Sr₇Bi₃O₂ (space group I4/mmm, no. 139), (110) surface by r2SCAN+rVV10 => surface energy 0.60 J/m²
ErNi2P2 (space group I4/mmm), (001) surface, no spin by r2SCAN => surface energy 1.50 J/m²